DFT results

DFT (PBE) gives orthorhombic ZnCdSnO4 (Pmc2_1) (remark: doubtful: it includes the strain energy of another functional's geometry) a formation energy referenced to the Pbam phases of Cd2SnO4 and Zn2SnO4 of 38.69 meV atom⁻¹.